First-principles data

| Crystal | Symmetry | Functional | Computed VBM–CBM gap [eV] |
|---|---|---|---|
| Hf2 O9 Pb3 Zr1 | #123 | r2SCAN | 2.90 |
| Cs2 Se3 | #36 | PBEsol | 0.68 |